First-principles data

We ran transition-state theory on rev-vdW-DF2//r2SCAN+rVV10 on TaCl5 adsorbed on a full inhibitor layer of (dimethylamino)trimethylsilane (bound by SiMe3(NMe2) + H* → SiC3H9* + C2H7N; 2.8 per nm²), less one molecule per cell, on amorphous SiO2 surface with an OH density of 4.1 nm⁻² (1.45 nm² cell) (remark: not checked against measurements; one patch of a glass that a learned potential made; the slab has a lower form; with estimated vibrations) and found that its Arrhenius activation energy Ea,des for desorption of the intact molecule, T = 400 °C is 0.62 eV, its common logarithm of k_des in s⁻¹ for the molecularly adsorbed species leaving intact at 250 °C is 11.5 and its common logarithm of k_des in s⁻¹ for the molecularly adsorbed species leaving intact at 400 °C is 12.9.

When the gas-phase ion-pair formation e⁻ + GeH2(NMe2) → GeH(NMe2)⁺ + H⁻ + e⁻ is calculated with CCSD(T)//ωB97X-D3(BJ) (remark: not checked against measurements), the thermochemical onset at 0 K is 9.26 eV.

We ran detailed balance with unit sticking on optB88-vdW//rev-vdW-DF2 on a CH3 surface species on C54-TiSi2(131) with Si and Ti in the outermost layer (axis lengths a < b < c) (remark: the same calculation in rev-vdW-DF2 missed its lab check on binding energies) and found that its log10(kd/s⁻¹) for desorption at 200 °C is -6.7, its log10(kd/s⁻¹) for desorption at 300 °C is -2.7 and its log10(kd/s⁻¹) for desorption at 400 °C is 0.2.

We ran ωB97M-V/SMD//B3LYP-D4 on the aqueous Ga(OH)2(H2O)-PH2 + HF reaction (Ga–P cleavage, GaP cluster model) (4 further explicit waters, etchant at 1 mol/L, a path on which the metal first binds the new group) (remark: this method missed its lab check; the metal has fewer neighbors than in many solids, so may react far more easily than its film; the metal may hold too few waters; ωB97M-V's barriers on metals are below measured ones) and found that its largest free energy barrier at 25 °C measured from the reactants or any preceding on- or off-pathway minimum is 73.3 kJ mol⁻¹ and its log10 k (Eyring, per bond, k in s⁻¹, 25 °C, 1 M etchant) is -0.1.

When the gas-phase reaction Fe(CO)4(NH3) → Fe(CO)4 + NH3 is calculated with a collision-limit estimate on ωB97M-V//PBE0-D3(BJ) (remark: not checked against measurements; unsure, as CCSD(T) disagrees; a ground state's spin is unsure), the maximum possible log10 k∞ at 200 °C, k∞ in s⁻¹ is 9.2, the maximum possible log10 k∞ at 300 °C, k∞ in s⁻¹ is 10.9 and the maximum possible log10 k∞ at 400 °C, k∞ in s⁻¹ is 12.0.

When the reaction Rh(EtCp)(chd)* + O* → Rh(cyclo[C(CHCH3)CHCHCHCH])(chd)* + OH* on Rh(111) (chd: 1,3-cyclohexadiene) is calculated with RPBE//rev-vdW-DF2, the activation energy relative to the separately adsorbed reactants is 1.09 eV.

When a top Co atom (originally bonded to 5 Cl) carrying 2 py (py = pyridine) on CoCl2(10-14) facet (1.49 nm² cell) is calculated with r2SCAN+rVV10, the Bader charge on Co is 1.24 e, the total Bader charge on the ligands is 0.23 e, the displacement of the Co atom toward the vacuum is 1.57 Å, the shortest bond length between the Co atom and the surface is 2.23 Å and the number of remaining Co–surface bonds is 2.

When the reaction Mo(N(CH3)2)4* + H* → Mo(N(CH3)2)3* + HN(CH3)2* on Mo(321) is calculated with optB88-vdW//rev-vdW-DF2 (remark: this method puts whole depositions too far uphill), the reaction energy relative to isolated adsorbed species, without coadsorbate interactions is -0.99 eV.

When gaseous OsOF4⁻ (doublet, anion of: tetrafluorooxoosmium) is calculated with ωB97X-D3(BJ), the ZPE is 0.306 eV, the lowest vibrational frequency in the harmonic approximation is 141 cm⁻¹ and the largest harmonic wavenumber is 1060 cm⁻¹.

We ran RPBE//rev-vdW-DF2 on MoOI4 adsorbed on the Si-terminated Mo5Si3(110) surface (remark: the same calculation in rev-vdW-DF2 missed its lab check on binding energies; some starts fell apart, so it may be short-lived) and found that its harmonic-oscillator adsorption free energy at 10 Pa, 200 °C is -0.81 eV, its harmonic-oscillator adsorption free energy at 10 Pa, 300 °C is -0.50 eV and its harmonic-oscillator adsorption free energy at 10 Pa, 400 °C is -0.19 eV.

We ran r2SCAN ΔSCF on r2SCAN+rVV10 geometries on a C atom (bonded to 2 H, O and C) of intact adsorbed EtOH on bare Cu(111) (coverage 1.14 per nm²) (remark: not checked against measurements; the hole is probably overscreened in this small cell) and found that its core-level C 1s binding-energy shift (relative to C bonded to 2 H, O and C in gaseous EtOH, after adding the adsorbate-free surface's work function) is -0.86 eV and its final-state (screening) part of the C 1s shift (relative to C bonded to 2 H, O and C in gaseous EtOH, after adding the adsorbate-free surface's work function) is -2.26 eV.

We ran transition-state theory on ωB97M-V//r2SCAN+rVV10 on the reaction Hf(NMe2)4 → HfC8H24N4(H)* (in which the surface's O-H bond parts, with what it took from the surface in brackets; Hf(NMe2)4 = tetrakis(dimethylamido)hafnium) at a full inhibitor layer of pyrrole (bound by pyrrole + OH* → C4H4N* + H2O; 3.3 per nm²) on amorphous HfO2 with 6.7 OH per nm² (1.19 nm² cell, gas at 10 Pa) (remark: not checked against measurements; from a constrained structure, not a true saddle; one patch of a glass that a learned potential made; the top may be a constrained point on the way into the layer; with estimated vibrations) and found that its Arrhenius activation energy at 250 °C, relative to the adsorbed state is 0.42 eV, its common logarithm of the forward reaction rate coefficient (per second, from the adsorbed state) at 250 °C is 3.6, its log10 kr (reverse reaction, kr in s⁻¹) at 250 °C is 1.3 and its log10 of the forward rate per site in s⁻¹ at 250 °C, ignoring the reverse reaction is -1.6.

When the gas-phase reaction PdCp(allyl) + NH3 → Pd(allyl)(NH2) + CpH is calculated with ωB97M(2)//PBE0-D3(BJ) (remark: not checked against measurements; the saddle lies below the separated products; the barrier from the reactants' complex may be much higher), the ΔH^‡ at 298 K for one step, referenced to isolated reactants is 94.4 kJ mol⁻¹.

When the transition state of the gas-phase reaction HfCp2Cl2 + cyclo[CH2SiH2CH2SiH2] → Hf(CH2SiH2CH2SiH2Cl)Cp2Cl (singlet path; second reactant: a molecular model of a carbosilane ring of two Si; surface modeled: a low-k organosilicate) is calculated with ωB97X-D3(BJ) (remark: another of the model's groups binds in the highest saddle, which may lie too low), the bond-breaking Hf···Cl distance is 2.79 Å, the MBO of the breaking Hf–Cl bond is 0.46, the bond-breaking Si···C distance is 2.26 Å, the MBO of the breaking Si–C bond is 0.52, the r_Hf–C (forming bond) is 2.44 Å and the MBO of the forming Hf–C bond is 0.62.

When the reaction 1/2 S2(g) → S(surface) on initially bare Al(111), after adsorbing 14.5 S per nm² (0.83 nm² cell) is calculated with r2SCAN+rVV10 (remark: this method missed its lab check; a rebuilt layer, which a real surface needn't reach), the cumulative average reaction energy up to this coverage, starting from zero is -2.64 eV and the mean ΔE_rxn from 10.9 nm⁻² up to this coverage is -2.82 eV.

We ran RPBE ΔSCF on r2SCAN+rVV10 geometries on a surface Co atom (bonded to 9 Co, and to Mo of the adsorbate; 0.1 Å below the adsorbate-free surface's top heavy atom) beside intact adsorbed MoO2Cl2 on adsorbate-free Co(0001) (coverage 1.19 per nm²) (remark: its lab check passed, but had no case like this; partly dissociated, with a bond stretched by over 18%; its calibration, in a metal, may not carry over; at best metastable, as a reacted form is lower; about the mean of a spin-split line) and found that its Co 2p3/2 core-level binding energy relative to EF (calibrated against one experimental peak) is 778.28 eV.